First-principles data

compound	system	method	minimum bond length r_min(Te–F) [Å]	longest Te–F bond length [Å]	Te–OH distance [Å]
[TeF3(OH)] in aqueous solution	seesaw, singlet	B3LYP-D4/C-PCM with no outer waters	1.935	2.017	1.929